Simulation summary

PET-OMat-S (machine-learned potential) predicts that Y2ErAuZn2 (P-3m1) has a mean atomic volume of 23 Å^3/atom. r²SCAN gives AlInGa4P4Sb2 (C2) a mean atomic volume of 24 Å^3/atom. LDA predicts that Ba3SSe2 (P-3m1) has a C13 of 34.82 GPa, a C33 of 68.16 GPa, a C44 of 36.86 GPa, a Voigt-Reuss-Hill Poisson ratio ν_VRH of 0.265, an isotropic aggregate V_P of 3.998 km/s and an isotropic aggregate V_S of 2.261 km/s. vdW-DF2 predicts that ScIn2Al (P4/mmm) (remark: without LO-TO splitting) has a highest Γ-point phonon frequency of 186 cm⁻¹.